formula & symmetry & theory & DOS at E_F with SOC [per eV per atom] \\
\hline
MgCuAuAl & F-43m & r²SCAN & 0.23 \\